First-principles data

At the DFT (r2SCAN) level, In4SnTe7 [P-3m1, No. 164] shows a density of states within about 0.4 eV of the Fermi energy of 0.287 states/eV per atom.

According to optB86b-vdW, Rh3Cu6InSn2 [C2/m] has a density of states within about 0.4 eV of the Fermi energy of 0.379 states/eV per atom.

At the SCAN level, PbSnGe7Si [Cm, No. 8] shows a density of states within about 0.4 eV of the Fermi energy of 0.061 states/eV per atom.

According to HSE12s, Ag2Y3Ce [P4/mmm, No. 123] (remark: doubtful: the average over energy may be far from the value at the Fermi level itself, and can even change the other way) has a density of states within about 0.4 eV of the Fermi energy of 0.838 states/eV per atom.

At the HSEsol level, PtFe [Pmma, No. 51] shows a density of states within about 0.4 eV of the Fermi energy of 0.423 states/eV per atom and a maximum atom-resolved spin moment of 3.554 Bohr magnetons. In experiments on PtFe (CuAuI type, P4/mmm), the ordered moment is 2.8 μB (for Fe, 300 K, ordered, moment parallel to c, neutron diffraction).

According to DFT (PBEsol), Mo9W2Nb [Immm, No. 71] (+1.5% (010) biaxial strain) has a density of states within about 0.4 eV of the Fermi energy of 0.589 states/eV per atom and a ⟨σ_∥⟩ (tension positive) of 6.599 GPa.

At the optB88-vdW level, NiCoLa2O6 [R-3, No. 148] shows a density of states within about 0.4 eV of the Fermi energy of 0.550 states/eV per atom, a DOS spin polarization near E_F of -36.81 % and a maximum atom-resolved spin moment of 0.970 Bohr magnetons.

According to vdW-DF-cx, PdFeSc2 [P4/mmm, No. 123] has a density of states within about 0.4 eV of the Fermi energy of 0.500 states/eV per atom.

At the AM05 level, Ru5Ti [Amm2, No. 38] shows a density of states within about 0.4 eV of the Fermi energy of 1.118 states/eV per atom.

At the WC level, VNbF6 [I4/mmm, No. 139] (+1.5% (001) biaxial strain) shows a density of states within about 0.4 eV of the Fermi energy of 0.507 states/eV per atom and a maximum atom-resolved spin moment of 2.317 Bohr magnetons.

At the DFT (r2SCAN) level, PtSnHf2Te8 [P3m1, No. 156] shows a density of states within about 0.4 eV of the Fermi energy of 0.268 states/eV per atom.

According to AM05, Sn3GaCo4 [Pmmm, No. 47] has a density of states within about 0.4 eV of the Fermi energy of 0.690 states/eV per atom, a DOS spin polarization near E_F of -33.65 % and a maximum atom-resolved spin moment of 0.719 Bohr magnetons.

At the hybrid DFT (HSE06) level, Al4Mn [Im-3m, No. 229] shows a density of states within about 0.4 eV of the Fermi energy of 0.234 states/eV per atom, a highest zone-center phonon frequency of the computed cell of 416.4 cm⁻¹ and a maximum atom-resolved spin moment of 2.859 Bohr magnetons.

At the optB88-vdW level, CoFe2Ir6Zr3 [C2/m, No. 12] shows a density of states within about 0.4 eV of the Fermi energy of 0.984 states/eV per atom, a DOS spin polarization near E_F of -21.28 % and a maximum atom-resolved spin moment of 1.820 Bohr magnetons.

According to OFR2, Sr8IrRu3 [Pm-3m] has a density of states within about 0.4 eV of the Fermi energy of 0.945 states/eV per atom.

At the HISS level, PbIr [Cmcm, No. 63] shows a density of states within about 0.4 eV of the Fermi energy of 0.308 states/eV per atom.

At the vdW-DF-cx level, ZnSi [Pnma, No. 62] shows a density of states within about 0.4 eV of the Fermi energy of 0.283 states/eV per atom.

According to DFT (PBEsol), Sn7Pb [P-43m] has a density of states within about 0.4 eV of the Fermi energy of 0.122 states/eV per atom, a G_H of 19.92 GPa, a Young's modulus (Voigt–Reuss–Hill average) of 51.17 GPa, a highest zone-center phonon frequency of the computed cell of 177.6 cm⁻¹, an enthalpy of mixing ΔH_mix with respect to pure Fd-3m tin and Fd-3m lead of 11.38 meV/atom and a Poisson's ratio (Voigt–Reuss–Hill average) of 0.284.

At the DFT (r2SCAN) level, AgSeO4 [P-1, No. 2] (fixed AgSO4 cell) shows a density of states within about 0.4 eV of the Fermi energy of 0.347 states/eV per atom.

According to BEEF-vdW, Ir6Hf3InMg2 [Immm, No. 71] has a density of states within about 0.4 eV of the Fermi energy of 0.286 states/eV per atom.

According to mBEEF, Sr2PdPtAs2 [Pc] has a density of states within about 0.4 eV of the Fermi energy of 0.417 states/eV per atom and a mixing enthalpy with respect to I41md SrPtAs and I41md SrPdAs of -2.737 meV/atom.

At the hybrid DFT (HSE06) level, Al3CuTi2 [R-3m, No. 166] shows a density of states within about 0.4 eV of the Fermi energy of 0.339 states/eV per atom, a DOS spin polarization near E_F of -39.14 % and a maximum atom-resolved spin moment of 0.873 Bohr magnetons.

At the DFT (PBEsol) level, Pd2Ra3BaO6 [C2, No. 5] shows a density of states within about 0.4 eV of the Fermi energy of 0.190 states/eV per atom and a highest zone-center phonon frequency of the computed cell of 581.0 cm⁻¹.

According to DFT (PBEsol), In2La2SiGe3 [P3m1, No. 156] has a density of states within about 0.4 eV of the Fermi energy of 0.373 states/eV per atom, a G_H of 29.69 GPa, a Young's modulus (Voigt–Reuss–Hill average) of 77.65 GPa, a highest zone-center phonon frequency of the computed cell of 239.7 cm⁻¹, a mixing enthalpy with respect to P-3m1 LaInSi2 and P-3m1 LaInGe2 of -6.981 meV/atom and a Poisson's ratio (Voigt–Reuss–Hill average) of 0.308.